Within RS-DDH, substitutional Te on the Cl site (TeCl) in K2MgCl2I2 (No. 139) (substituted fraction x = 1/10) is found to have a calculated E_LUMO − E_HOMO of 2.882 eV, a cell spin magnetic moment of 1 Bohr magnetons and a maximum local spin moment of 0.503 Bohr magnetons.

CsBC4N4 (No. 15) was studied in DD-r2SCANH, where its calculated maximum gap around the Fermi energy equals 11.25 eV and its calculated E_LUMO − E_HOMO equals 11.25 eV.

The (11-20) surface of Zr3O (No. 182) (8.4 Å slab) was studied in r2SCAN meta-GGA, where its density of states within about 0.2 eV of the Fermi energy equals 1.022 states/eV per atom.

Within optB88-vdW, the (10-11) surface of Ca4Au2Ge (No. 166) (12.9 Å slab) is found to have a vacuum work function of 1.91 eV.

Within HSE06 hybrid DFT, Ba2ZnAl (R3m) is found to have a density of states within about 0.4 eV of the Fermi energy of 0.866 states/eV per atom.

Within DFT-LDA, the (001) surface of InHBr (No. 12) (13.4 Å slab) is found to have a calculated smallest direct gap of 2.324 eV.

Within r2SCAN+rVV10, substitutional Pb on the In site (PbIn) in Zr3ZnIn2 (No. 123) (substituted fraction x = 1/18) is found to have a substitution energy E_sub of 0.43 eV.

The (110) surface of Pt3Ag2 (No. 139) (3.9 Å slab) was studied in r2SCAN+D3(BJ)+SOC (remark: doubtful: it includes the strain energy of another functional's geometry), where its surface energy γ equals 2.07 J m⁻².

Within GGA-PBEsol, a neutral Au vacancy (VAu) in Mg3Y3Au2Cu (No. 157) (27-site supercell, all Δμ = 0 relative to the elemental phases) is found to have an energy of formation of 2.57 eV.

Within HSE06 hybrid DFT, the (110) surface of Tl2RuCl2Br4 (No. 12) (11.3 Å slab) is found to have a conduction band minimum below the vacuum level of 5.55 eV.

A neutral Ti vacancy (VTi) in TiIr4Zn2Ga (No. 123) (32-site supercell, all Δμ = 0 relative to the elemental phases) was studied in GGA-PBEsol, where its energy of formation equals 5.23 eV.

V3IrRh (No. 65) was studied in MACE-MPA-0 (machine-learned potential), where its incompressibility equals 196 GPa.

Within r2SCAN+SOC, the (101) surface of Sr5Au4Ge (P4/mmm) (11.0 Å film) is found to have a vacuum work function of 3.19 eV.

Within r2SCAN+rVV10, Se substituting for P (9-fold site) in Mn3Ru3ZnP4 (P-6m2) (1 in 12) is found to have a substitution energy E_sub of 2.22 eV.

A (100)-oriented slab of Sr2In2O5 (film thickness ~14 Å, plane indexed on the ordered lattice) was studied in HISS, where its valence band maximum below the vacuum level equals 5.05 eV.

Within SOGGA11, substitutional Pb on the Ru site (Pb_Ru) in B2 VRu (No. 221) (substituted fraction x = 1/16) (remark: doubtful: it includes the strain energy of another functional's geometry) is found to have a substitution energy E_sub of 2.53 eV.

The (110) surface of WCr4 (I4/m) (9.2 Å film) was studied in DFT-LDA, where its density of states within about 0.2 eV of the Fermi energy equals 0.833 states/eV per atom.

The (11-20) surface of Co2Ni2InSb (No. 187) (8.5 Å slab) was studied in r2SCAN meta-GGA (remark: not the ground state), where its density of states within about 0.2 eV of the Fermi energy equals 0.608 states/eV per atom, its spin polarization near EF equals -36.99 % and its maximum local spin moment equals 2.020 Bohr magnetons.

Within r2SCAN meta-GGA, AgCu3Zn4 (No. 123) is found to have a unit-cell parameter a of 3.883 angstrom and a cell length c of 7.031 angstrom.

RhPt2Ni5 (No. 139) was studied in DFT-LDA, where its density of states within about 0.4 eV of the Fermi energy equals 1.741 states/eV per atom, its spin polarization near EF equals -26.00 % and its maximum local spin moment equals 0.732 Bohr magnetons.

Ta7PbW8 (No. 38) (dopant pair: middle) was studied in r2SCAN meta-GGA (remark: doubtful), where its pair interaction energy E_int (negative values indicate attraction) equals -0.072 eV.

Within GGA-PBEsol, Cu4I3Cl (No. 111) (at a (001) biaxial strain of -1%, indices referred to the ordered structure's axes) is found to have a unit-cell parameter a of 5.733 angstrom.

Ti substituting for Al (site 2 of 2) in D022 VAl3 (I4/mmm) (1 in 27) was studied in GGA-PBEsol, where its density of states within about 0.4 eV of the Fermi energy equals 0.385 states/eV per atom.

Within HISS, BaVSn2F8 (P-1) is found to have a calculated band gap Eg of 2.73 eV.